DFT results

With DFT (PBEsol), we obtain for SrCaTiO$_{4}$ (space group Cmcm, #63) (remark: doubtful) a direction-averaged hole mass m$_{h}$ (harmonic mean) of 1.370 mₑ.